Simulation summary

Compound; Symmetry; Case; Theory; Remark; Result
thermal ALD of Ru on Ru(0001) using (ethylbenzene)(1,3-cyclohexadiene)Ru(0) followed by (CH₃)₂NNH₂; -; doses: 10 Pa for 2 s then 100 Pa for 10 s, with 5 s purges, PhEt: ethylbenzene, chd: 1,3-cyclohexadiene; a mean-field microkinetic model on optB88-vdW//rev-vdW-DF2 (worse than guessing on published processes); "this model missed its lab check; the model has no sink for the precursor's carbon, so any that stays limits growth; self-limited growth, with solid C favoured"; net growth per cycle (GPC) of Ru at 400 °C 0.53 atoms/nm²
Zn-site-doped ZnO (P63mc, [Sc]/([Sc]+[Zn]) = 6.25%, N_Sc = 2.6×10²¹ cm⁻³); -; non-SOC calculation, ordered array of neutral impurities, host at its undoped r2SCAN lattice constants; DFT (r2SCAN); not checked against measurements; "VBM shift upon doping, with host-core alignment -0.016 eV; retained spectral weight at the valence band maximum (VBM) 76 %; fraction of the valence band edge state on scandium 0.1 %; ΔEC on doping (host-core aligned) 0.021 eV; conduction-band-edge spectral weight after doping 97 %; percentage contribution of scandium to the conduction band minimum (CBM) 2.3 %"
clean (100)-oriented TiN surface; -; "reaction Ru(EtCp)(dmpd) → Ru(dmpd)* + EtCp* (Ru(EtCp)(dmpd) = (2,4-dimethylpentadienyl)(ethylcyclopentadienyl)ruthenium) at a full inhibitor layer of butanethiol (bound by BuSH → C4H9S* + ½ H2; 5.6 per nm²), less one molecule per cell,, A = 1.78 nm² per cell"; optB88-vdW//r2SCAN+rVV10; "not checked against measurements; from a constrained structure, not a true saddle; the reference layer relaxed to a lower form"; "transition-state level, with the zero of energy at the separated reactants 5.75 eV; transition-state energy difference between the inhibited and uninhibited surfaces (inhibited − uninhibited, each at its best site) 5.56 eV"
the gas-phase dissociative electron attachment e⁻ + Hf(OMe)4(PH3) → Hf(OMe)3(PH3) + OCH3⁻; -; -; r2SCAN-D4//ωB97X-D3(BJ); not checked against measurements; 0 K thermochemical limit for the reaction 3.34 eV
GaN(0001) with NH₂ (θ = 3/4) and NH₃ (θ = 1/4) coadsorbed on separate top-layer Ga atoms; -; "surface Ga atom (bonded to 4 N; 1.9 Å below the surface's top heavy atom; one of 12 alike)"; r2SCAN+rVV10; the slab has an unscreened polarization field; "d_min(Ga–N) 1.92 angstrom; maximum Ga–N bond length 1.95 angstrom"
Pd5Pb3; C2/c; r2SCAN structure, axes c < b < a; r2SCAN + spin-orbit coupling + Boltzmann transport with a constant mean free path; not checked against measurements; "relative resistivity change in a transverse magnetic field (orbital effect, averaged over three axes, B times mean free path of 100 T nm) 5.0 %; relative resistivity change in a transverse magnetic field (orbital effect, averaged over three axes, B times mean free path of 1000 T nm) 130 %; three-axis-averaged longitudinal orbital magnetoresistance at Bλ = 100 T·nm 2.6 %; three-axis-averaged longitudinal orbital magnetoresistance at Bλ = 1000 T·nm 42 %"
gas-phase release of a singly charged oxygen cation from Si(O)H₂⁺ to form SiH₂; -; -; ωB97M-V//ωB97X-D3(BJ); "not checked against measurements; the ion is at best metastable"; dissociation energy D_0 9.54 eV
Al; No. 225; decohesion at a (111) layer of chromium atoms substituting for aluminum, Cr coverage 3.63 atoms nm⁻² or 1 per 4 primitive 1×1 cells, no net cell charge, cleavage through a 2.30 Å interlayer gap; DFT (r2SCAN); -; decohesion stress at 2.2 Å opening without atomic relaxation 2.50 GPa
single Au adatom on free-standing pristine monolayer 1H-WSe₂ under 6% biaxial tensile strain; -; -; rev-vdW-DF2 on r2SCAN+rVV10 geometries; not checked against measurements; out-of-plane migration barrier through the layer from the landing site 1.46 eV
Nb₂AlC MAX phase; -; -; r2SCAN + spin-orbit coupling; not checked against measurements; "combined area of the spin-up and spin-down Fermi surfaces 22.9 Å⁻²; average Fermi velocity 6.07 ×10⁵ m/s; electronic density of states at the Fermi energy, N(EF) 0.398 states/(eV atom)"
wurtzite GaN with Zn on 16.7% of the cation sites and Sn on 16.7% of the cation sites; -; stress-free, one quasi-random Ga32Zn8Sn8N48 cell; hybrid DFT (HSE06); not checked against measurements; "static dielectric constant in the c-plane, strain-clamped 10.30; ε33^S (static) 11.49"
product complex of the gas-phase silylation Ni(CH2CHCH2)Cp + SiH4 → Ni(CH2CHCH2)(SiH3) + CpH; -; singlet spin state; ωB97X-D3(BJ); -; "r_H–C (bond formed during the reaction) 1.10 angstrom; Mayer bond order of the new H–C bond made by the reaction 0.93"
cleavage of iodine from surface-bound TaI₅, with TaI₄ and I both staying adsorbed, on Al₃Ta(110) terminated by aluminum; -; -; harmonic transition-state theory on optB88-vdW//rev-vdW-DF2; the same calculation in rev-vdW-DF2 missed its lab check on barriers; "lg(k_fwd/s⁻¹) at 200 °C 10.8; lg(k_fwd/s⁻¹) at 300 °C 11.1; lg(k_fwd/s⁻¹) at 400 °C 11.3; log10 of the backward rate constant in site⁻¹ s⁻¹ at 300 °C and unit coverages -0.9; log10 of the reactive sticking coefficient at 300 °C 0.0"
PCl₃ adsorbed on the amorphous Al₂O₃ surface carrying 7.2 OH per square nanometre; -; molecular adsorption, coverage 0.90 nm⁻²; HSE06-D3//r2SCAN+rVV10; "not checked against measurements; one small patch, and a learned potential made the glass; the surface is metastable, as it has a lower form; at best metastable, as a reacted form is lower in r2SCAN+rVV10"; adsorbate binding energy Eb (more negative = stronger binding) -0.83 eV
two-atom system of uncharged O and Fe in free space; -; unrestricted formalism, lowest electronic state obtained; scalar-relativistic LDA; unlike r2SCAN's; net number of unpaired spins at a separation of 1.2 Å 0.00
diamond-cubic Ge; Fd-3m; S on Ge's site next to interstitial O, at the measured lattice, charge 0, C1 symmetry, local vibrational mode: the highest of 4, an asymmetric Ge-O-Ge stretch; DFT (r2SCAN); -; isotopic shift in harmonic frequency when the defect's ¹⁶O is replaced by ¹⁸O -42.8 cm⁻¹